DFT results

## tetragonal GaInSc2N4(110) surface [P4/mmm, No. 123], 4.5 Å slab
LDA results
remark: doubtful: it includes the strain energy of another functional's geometry
specific surface energy: 1.18 J/m2

## tetragonal Cu3Se2(100) surface [P-42_1m, No. 113], 12.5 Å slab
r2SCAN results
remark: doubtful: it includes the strain energy of another functional's geometry
specific surface energy: 1.09 J/m2

## zircon-type lutetium vanadate(110) surface, 5.0 Å slab
r2SCAN+rVV10 results
specific surface energy: 1.10 J/m2

## rhombohedral SmRbTe2(11-20) surface [R-3m, No. 166], 4.6 Å slab
PBEsol results
specific surface energy: 0.39 J/m2

## orthorhombic dibismuth triselenide(001) surface [Pnma, No. 62], 11.4 Å slab
LDA results
remark: doubtful: it includes the strain energy of another functional's geometry
specific surface energy: 0.37 J/m2

## monoclinic AgNaH2F4(010) surface [C2/m, No. 12], 8.8 Å slab
SCAN results
remark: doubtful: it includes the strain energy of another functional's geometry
specific surface energy: 0.28 J/m2

## bismite (bismuth sesquioxide), (010) facet, 8.1 Å slab
SevenNet-l3i5 (machine-learned potential) results
specific surface energy: 0.25 J/m2

## orthorhombic ordered ZnS0.5Se0.5(010) surface [Pmc2_1, No. 26], 13.4 Å slab
PBE+D3(BJ) results
remark: doubtful: it includes the strain energy of another functional's geometry
specific surface energy: 0.53 J/m2

## tetragonal NiPtGeSi(110) surface [P4mm, No. 99], 4.7 Å slab
LDA results
remark: doubtful: it includes the strain energy of another functional's geometry
specific surface energy: 1.19 J/m2

## cristobalite-like GeSe2 [I-42d], (110) surface, 12.2 Å film
PET-OMat-S (machine-learned potential) results
specific surface energy: 0.39 J/m2

## hexagonal Ni3Co(0001) surface [P6_3/mmc, No. 194], 4.0 Å slab
LDA results
remark: doubtful: it includes the strain energy of another functional's geometry
specific surface energy: 2.79 J/m2

## gallium monoarsenide(110) surface, 22.4 Å slab
PET-MAD-S 1.6 (machine-learned potential) results
specific surface energy: 0.66 J/m2
measured: surface energy 0.86 J/m² (zinc-blende, (110) face)

## gray antimony (Sb), (0001) facet, 7.4 Å slab
PBE results
remark: doubtful: it includes the strain energy of another functional's geometry
specific surface energy: 0.10 J/m2

## orthorhombic Ga2ZrScGe2(010) surface [Amm2, No. 38], 7.7 Å slab
PBEsol results
specific surface energy: 1.36 J/m2

## orthorhombic NbTaHfC3(010) surface [Imm2, No. 44], 6.7 Å slab
r2SCAN results
specific surface energy: 1.65 J/m2

## pyrite-type palladium diarsenide(001) surface, 12.0 Å slab
MACE-MPA-0 (machine-learned potential) results
specific surface energy: 0.66 J/m2